Calculated properties

r²SCAN molecular dynamics run on bare a-InGaZnO4 modified by 2:1 Br-for-O replacement (0.9/nm²), recoil ejection of ZnBr from the surface, kick along the outward normal to the group ZnBr as a whole with ligands that it shared with its neighbours, which has 2 Zn-O, 1 Zn-Br and 1 Br-Zn bonds to the surface and whose Zn lies 1.53 Å below the highest atom, 1.16 nm² cell at 0 K, one trajectory after a recoil of 12.58 eV (remark: a learned potential made the glass) finished: restoring force on ZnBr at 14.11 fs = 1.9 eV/Å, restoring force on ZnBr at 25.51 fs = 2.38 eV/Å, restoring force on ZnBr at 39.84 fs = 2.61 eV/Å, restoring force on ZnBr at 55.27 fs = 2.66 eV/Å, restoring force on ZnBr at 71.54 fs = 2.8 eV/Å, restoring force on ZnBr at 88.47 fs = 2.57 eV/Å
CCSD(T)//ωB97X-D3(BJ) run on the gas-phase ion-pair formation e⁻ + MnCp(NH2) → Mn(NH2)⁺ + Cp⁻ + e⁻ (remark: not checked against measurements) finished: thermodynamic energy threshold E_thr at 0 K = 8.83 eV